Simulation summary

triclinic Ca₄TaN₄ [P1̄] / HSE06 / computed least direct gap 0.97 eV / computed band gap with spin-orbit coupling 0.96 eV
monoclinic HgMn₄Cl₈ [C2/m] / r²SCAN+U / field gradient Vzz (Hg) -3.17 ×10²¹ V/m² / field gradient's asymmetry (Hg) 0.02 / quadrupole coupling size (Hg) 29.6 MHz / highest NQR line (Hg) 14.8 MHz